Simulation summary

m-HfO2, W-on-Hf substitution adjacent to a Sn-on-Hf substitution (W_Hf–Sn_Hf) by r2SCAN -> metastable acceptor ionization energy (-/0) 3.90 eV, metastable E(2-/-) - E_VBM 3.63 eV